Calculated properties

We ran r²SCAN+rVV10 on a C atom (in CH3O3S; bonded to 3 H and S) of the adsorbed product of the step OH* + MeSO3H → O3SMe* + H2O on La₂O₃(0001) (hexagonal, hydroxylated, 10.0 OH/nm²) (at a coverage of 0.83/nm²) (remark: one of several forms of this termination; the surface is metastable, as it has a lower form; the product may have lower forms) and found that its C–H bond length is 1.09 Å, its C–S bond length is 1.77 Å and its height above the topmost non-hydrogen atom of the adsorbate-free surface is 2.6 Å.